crystal	symmetry	case	functional	remark	work function Φ [eV]	measured
L21 MnNi$_{2}$Sb (110)	-	8.4 Å slab	r2SCAN	-	4.4	-
ZrSiS	P4/nmm	(100) surface, 10.5 Å film	LDA	-	4.7	-
IrCuAl$_{2}$ (110)	Cmme	6.5 Å slab	r2SCAN	-	4.8	-
LiAg	-	(110)-oriented slab, approx. thickness 13 Å, Zr instead of the outermost Li	PBE	-	3.4	-
Pb$_{3}$SSe$_{2}$ (11-20)	P-3m1	6.5 Å slab	PBE	-	4.3	-
WRuO$_{4}$ (100)	Cmmm	6.8 Å slab	r2SCAN	-	5.8	-
TiTaNbC$_{3}$ (110)	I4mm	4.4 Å slab	r²SCAN+rVV10	-	3.4	-
HfWO$_{4}$ (101)	P4/mmm	8.6 Å slab	PBE	-	4.0	-
InSe (indium monoselenide)	-	Sn dopant on an In site in a sheet, on 1 of 16 sublattice sites	r2SCAN	-	4.5	-
BaSi	Cmcm	(001) surface, 8.2 Å film	PBE	-	2.4	-
TaWS$_{4}$	Pm	two-dimensional (2D) nanosheet, N = 2 layers	r²SCAN+D3(BJ)	-	6.0	-
PtNiGeSi	-	(010) film, about 12 Å thick, with Ir for the outermost Pt	WC	-	4.8	-
Pt$_{3}$Te$_{2}$	I4/mmm	two-dimensional (2D) nanosheet, N = 3 layers	PBE+D3(BJ)	-	3.8	-
CoAl$_{5}$ (001)	P2/m	6.5 Å slab	PBE	-	4.1	-
LiSbTe$_{2}$ (100)	P-42$_{1}$m	3.7 Å slab	HSE06	doubtful	5.1	-
ScTaB$_{2}$ (100)	Pmn2$_{1}$	9.4 Å slab	revPBE	-	3.2	-
ordered Ga$_{0.2}$Al$_{0.8}$	-	(001)-oriented slab, parent-cubic {311} orientation, thickness of about 12 Å, with replacement of the outermost aluminum by thallium	PBE	-	3.5	-
CoCuSn$_{2}$ (11-20)	P-3m1	6.0 Å slab	LDA	-	4.4	-
Ta$_{2}$NbAl$_{9}$ (100)	C2/m	12.7 Å slab	LDA	-	4.4	-
HgGeSb$_{2}$ (11-20)	R3m	6.7 Å slab	r2SCAN	doubtful	4.7	-
LuNiP (110)	F-43m	10.2 Å slab	PBEsol	-	3.5	-
SnO$_{2}$ (tin dioxide)	-	P dopant on an O site in a sheet, 12.5% P doping	LAK	doubtful: the cells may be in different spin or electronic states, so their differences needn't come from the stated change	6.9	-
MoReS$_{4}$	Cm	two-dimensional (2D) nanosheet, 1-layer	vdW-DF-cx	-	4.6	-
Co (cobalt)	Fm-3m	(001)-oriented surface, 19.1 Å slab	LDA	-	5.1	Co (fcc, Fm-3m): work function = 5 eV